First-principles data

## Ba₆RhAg (space group #148)
r2SCAN meta-GGA results
product of resistivity and electron mean free path along the least favourable axis: 57.5 ×10⁻¹⁶ Ω m²
spin polarisation of the current: 5 %

## Y₂Mn₂C₃ (space group #12)
r2SCAN meta-GGA results
remark: metallic, and in good metals electrons carry most of the heat
K/μ: 1.77
P-wave velocity V_P: 6.42 km/s
speed of sound (transverse waves): 3.64 km/s
mean sound velocity v_m: 4.05 km/s
Debye temperature (Θ_D): 508 K
minimum lattice thermal conductivity: 1.4 W m⁻¹ K⁻¹